Simulation summary

With LDA, we obtain for perovskite thallium manganese trifluoride (+1.5% uniaxial deformation along [001]) (remark: doubtful) a conduction-band effective mass of 0.47 m_0.

With GGA-PBEsol, we obtain for thortveitite-type indium pyrosilicate a conduction-band effective mass of 0.34 m_0.

Calculations on CaTeO3 (calcium tellurite) in P2_1/m, No. 11 with BLYP yield a conduction-band effective mass of 1.04 m_0.

Calculations on BaNa2S2 in P-3m1, No. 164 with GGA-PBEsol yield a conduction-band effective mass of 0.28 m_0.

Calculations on YScO3 in P63/mmc (+3% biaxial strain in the (0001) plane, other dimensions held) with GGA-PBE yield a conduction-band effective mass of 1.00 m_0.

With r²SCAN, we obtain for Na2SO4 in Cmcm a conduction-band effective mass of 0.52 m_0.

With r²SCAN, we obtain for Lu4Ti3O12 in R-3 a conduction-band effective mass of 1.45 m_0.

With GGA-PBE, we obtain for ordered Sn0.2Si0.8C in R3m, No. 160 (+1% biaxial (0001) strain at constant perpendicular cell length) a conduction-band effective mass of 0.38 m_0.

With GGA-PBEsol, we obtain for NaLiB2H8 in Amm2, No. 38 a conduction-band effective mass of 1.01 m_0.

Calculations on B3N2P in Cm, No. 8 (+1.2% uniaxial deformation along [010]) with GGA-PBEsol yield a conduction-band effective mass of 0.47 m_0.

Calculations on matlockite-type BaFI (-0.75% uniaxial deformation along [110]) with r²SCAN yield a conduction-band effective mass of 0.48 m_0.

Calculations on ordered WS1.5Te0.5 in Imm2, No. 44 (-0.5% uniaxial deformation along [100]) with PBE+D3(BJ) yield a conduction-band effective mass of 0.44 m_0.

Calculations on marcasite-type ruthenium diarsenide in Pnnm, No. 58 (+1.5% uniaxial deformation along [010]) with PBE+SOC yield a conduction-band effective mass of 0.85 m_0.

With GGA-PBEsol, we obtain for SnGeSi2O8 in Imm2, No. 44 (+1% isotropic strain within the (010) plane) a conduction-band effective mass of 0.29 m_0.

Calculations on Bi2Te3 (dibismuth tritelluride) in R-3m, No. 166 (-2.25% isotropic strain within the (0001) plane) with LDA yield a conduction-band effective mass of 0.08 m_0. Measurements on unstrained Bi2Te3 (tetradymite, R-3m) find an electron mass of 0.58 m_e (density-of-states).

Calculations on HfZr2TiO8 in C222, No. 21 (-3% [100] uniaxial strain, lateral dimensions fixed) with GGA-PBEsol yield a conduction-band effective mass of 0.80 m_0.